Computed values

In4ScN5 in I4/m, no. 87 / r²SCAN / lowest optical phonon at the zone centre (negative if imaginary): 141.5 cm⁻¹
α-GeTe in R3m, no. 160 / GGA-PBEsol / lowest optical phonon at the zone centre (negative if imaginary): 74.81 cm⁻¹ / mean lattice thermal conductivity at 300 K: 4.181 W/(m K) / lattice thermal conductivity across the c axis at 300 K: 4.411 W/(m K) / lattice thermal conductivity along the c axis at 300 K: 3.720 W/(m K) / mean lattice thermal conductivity at 300 K with a single isotope of each element: 4.281 W/(m K); vs observed: thermal conductivity 3 W/(m K) (300 K, lattice part), thermal conductivity 2.04 W/(m K) (lattice part), thermal conductivity 7 W/(m K) (300 K)